Simulation summary

Within HSE, the (10-10) surface of barium iridate (space group #186) (14.8 Å film) is found to have a calculated band gap of 0.0 eV. When bulk BaIrO3 (9R, C2/m) is measured, the optical gap is 0.15 eV (single crystal, approximate, gap opening below the 180 K magnetic transition).
The (10-10) surface of Ir1 Sc1 Y1 (space group #189) (6.1 Å film) was studied in GGA-PBEsol, where its calculated band gap equals 0.0 eV.
Within DFT-LDA, Mo1 S3 Se1 Sn1 (space group #12) is found to have a calculated band gap of 0.0 eV.
Within HSE, the (110) surface of Pt4 Rh4 V1 (space group #139) (11.5 Å film) is found to have a calculated band gap of 0.0 eV.
Cr2 V1 (space group #139) was studied in DFT-LDA, where its calculated band gap equals 0.0 eV.
Within BEEF-vdW, the (100) surface of Co1 Pt3 (space group #139) (5.7 Å film) is found to have a calculated band gap of 0.0 eV.
Br1 Cl1 Th1 (space group #11) was studied in r2SCAN+SOC, where its calculated band gap equals 0.0 eV.
The (0001) surface of Ir1 N3 Sr3 (space group #176) (7.9 Å film) was studied in HSE, where its calculated band gap equals 0.0 eV.
The (110) surface of Bi1 Ta1 Ti2 (space group #123) (7.4 Å film) was studied in HISS, where its calculated band gap equals 0.0 eV.
The (110) surface of NbNi (space group P4/mmm) (9.6 Å film) was studied in HISS+SOC, where its calculated band gap equals 0.0 eV.
Within HSE, the (001) surface of Ga2 In2 La3 (space group #12) (7.8 Å film) is found to have a calculated band gap of 0.0 eV.
Within HISS, Ca2 Co2 Mg1 (space group #12) is found to have a calculated band gap of 0.0 eV.
The (11-20) surface of Ba1 Ni3 (space group #166) (6.1 Å film) was studied in HSE, where its calculated band gap equals 0.0 eV.
Cu2 O3 Si1 (space group #36) was studied in sX-LDA, where its calculated band gap equals 3.2 eV.
Within HSEsol, the (100) surface of TiAg4 (space group I4/m) (12.8 Å film) is found to have a calculated band gap of 0.0 eV.
The (10-11) surface of Al1 Co2 Cu2 (space group #166) (4.4 Å film) was studied in GGA-PBEsol, where its calculated band gap equals 0.0 eV.